Simulation summary

We ran r²SCAN+rVV10 on a La2ScSi2(100) slab [P4/mbm, no. 127] and found that its specific surface energy is 1.3 J m⁻². When CrVO4-type VPO4 [Cmcm, no. 63] is calculated with r²SCAN+U+rVV10, the volumetric mass density is 3.81 g/cm^3 and the formation energy with respect to competing phases is -55 meV atom⁻¹. When CdBeS2 [I-42d, no. 122] is calculated with DFT (r2SCAN), the mean atomic volume is 19 Å^3/atom. When MnFeGa [P63/mmc, no. 194] is calculated with DFT (r2SCAN), the mean atomic volume is 13 Å^3/atom.